Computed values

compound; space group; system; functional; remark; result
cubic NiO(001) surface; -; 4.2 Å thick film; RPBE; not the ground state; net magnetic moment 0.9 μB per atom
ordered Sn0.75Ge0.25(11-20) surface; P3m1; 4.5 Å thick hydrogen-passivated film; LDA; -; electron affinity 3.4 eV